First-principles data

[r2SCAN+rVV10] initially clean Si(100)-p(2×2) with buckled dimers after adsorption of 0.8 HCl molecules per nm², cell area 1.18 nm² (remark: this method missed its lab check on level shifts): slab VBM vs. vacuum = -5.44 eV, LUMO level of the slab relative to vacuum = -4.89 eV
[r2SCAN+rVV10] methylated amorphous SiO₂ with 2.8 Si-CH₃/nm² and 1.4 OH/nm² (model of SiOCH), full inhibitor layer of acetic acid (bound by AcOH + OH* → C2H3O2* + H2O), lateral cell area 1.45 nm², 0.7 molecules per square nanometre (remark: another form might fill its gaps; one patch of a glass that a learned potential made; the slab may have a lower form): HOMO level of the slab relative to vacuum = -6.81 eV, slab CBM vs. vacuum = -1.02 eV
[r2SCAN+rVV10] amorphous HfO2 with 6.7 OH per nm², full inhibitor layer of methanesulfonic acid (bound by MeSO3H + OH* → CH3SO3* + H2O), 1.19 nm² cell, 4.2 molecules per nm² (remark: one patch of a glass that a learned potential made): HOMO level of the slab relative to vacuum = -5.41 eV, slab CBM vs. vacuum = -1.10 eV
[HSE06//r2SCAN+rVV10] initially bare monoclinic ZrO2(-111), after adsorbing 5.3 HCl per nm², 1.33 nm² cell (remark: a rebuilt layer, which a real surface needn't reach): slab VBM vs. vacuum = -8.45 eV, LUMO level of the slab relative to vacuum = -3.65 eV
[r2SCAN+rVV10] NH₂/NH-terminated β-Si₃N₄(0001) (6.0 NH₂/nm², 6.0 NH/nm²), etch step (*N)SnF3 + HCl(g) → *NH + SnClF3(g) (HCl breaking the last Sn-N back bond; once the site has reacted with 2 HF; Sn in place of the reacting Si atom; the site also has a dative bond to *NH; the site also has a dative bond to *NH2), in-plane cell area of 1.50 nm²: slab HOMO energy vs. vacuum before the reaction step = -5.31 eV, pre-reaction lowest unoccupied energy level of the slab with respect to vacuum = -1.22 eV, slab HOMO energy vs. vacuum after reaction, with any gas-phase product removed = -4.27 eV, E_LUMO − E_vac of the slab (after the step, any gaseous product desorbed) = -0.55 eV
[r2SCAN+rVV10] Br/Ge(100)-(2×1) with Br-Ge-Ge-Br dimers, etch step (*Ge)2(*GeBr)GeBr + HBr(g) → (*Ge)2GeBr2 + *GeHBr (HBr breaking the Ge-Ge dimer bond), in-plane cell area of 1.28 nm² (remark: its k-points omit Γ, so the gap may be too wide): slab HOMO energy vs. vacuum before the reaction step = -6.04 eV, pre-reaction lowest unoccupied energy level of the slab with respect to vacuum = -4.78 eV
[r2SCAN+rVV10] clean Si(001)-2×1, strained by −1.5% in its plane, neutral C atom on Si's site, simulation cell of area 2.29 nm² (remark: its k-points omit Γ, so the gap may be too wide): highest occupied level of the slab (with C in the top atomic layer, relative to vacuum) = -5.27 eV, lowest unoccupied level of the slab (with C in the top atomic layer, relative to vacuum) = -4.66 eV, highest occupied level of the slab (with C in the second atomic layer, relative to vacuum) = -5.31 eV, lowest unoccupied level of the slab (with C in the second atomic layer, relative to vacuum) = -4.73 eV
[r2SCAN+rVV10] monolayer MoS2, with one top S in 16 missing, etch step Br2(g) → Br (held as an anion, near the surface but with no covalent bond to it) + Br (on 3 Mo) (Br2 breaking its Br-Br bond), in-plane cell area of 1.40 nm² (remark: its k-points omit Γ, so the gap may be too wide): slab HOMO energy vs. vacuum before the reaction step = -6.07 eV, pre-reaction lowest unoccupied energy level of the slab with respect to vacuum = -4.85 eV
[r2SCAN+rVV10] Si0.5Ge0.5(100)-(2×1), with one Cl on each dimer atom, etch step (*Ge)SiCl3 → *GeCl + SiCl2(g) (SiCl2 leaving; once the site has reacted with 2 HCl), at the Si that starts bonded to Cl at 2.03, Cl at 2.03, Cl at 2.04 and Ge at 2.43 Å, whose 2.03 Å bond breaks, whose 2.43 Å bond breaks, 1.22 nm² cell (remark: includes the strain of a crowded layer; its k-points omit Γ, so the gap may be too wide; one random arrangement of the alloy): slab HOMO energy vs. vacuum before the reaction step = -6.27 eV, pre-reaction lowest unoccupied energy level of the slab with respect to vacuum = -4.67 eV
[r2SCAN+rVV10] clean (110) InP, reaction SiH4(g) → SiH3* + H* (dissociative adsorption; SiH3 goes to the P atom and H to the In atom) at two bonded surface atoms (bare In and bare P), simulation cell of area 1.47 nm² (remark: its k-points omit Γ, so the gap may be too wide): slab HOMO energy vs. vacuum before reaction = -5.61 eV, lowest unoccupied energy level of the starting slab with respect to vacuum = -3.66 eV
[HSE06//r2SCAN+rVV10] initially bare wurtzite ZnO(101̄0) with 1.5 O per 100 Å² each replaced by 2 F, cell area 1.34 nm²: slab VBM vs. vacuum = -7.18 eV, LUMO level of the slab relative to vacuum = -4.62 eV
[HSE06//r2SCAN+rVV10] originally bare (0001) face of alpha-Al₂O₃ after uptake of 2.9 HF molecules per square nanometer, cell area 1.37 nm²: slab VBM vs. vacuum = -9.34 eV, LUMO level of the slab relative to vacuum = -3.40 eV